Calculations on an α-PbO2-type TiO2 supercell (16 formula units) containing 1 Y_Ti and 1 Cl_O substitutional defects (relaxed to zero stress, lowest-energy configuration sampled, SG P1) with r2SCAN+rVV10 (remark: not checked against measurements; the α-PbO2-type cell is partly reconstructed; the α-PbO2-type cell's phonons weren't tested) yield a smallest unit cell dimension of 4.656 Å, a second-longest lattice constant of 4.935 Å, a longest cell parameter of 5.563 Å, a unit-cell volume per formula unit (V/Z) of 31.92 Å^3 and a Δr_max from ideal atomic positions of 0.71 Å.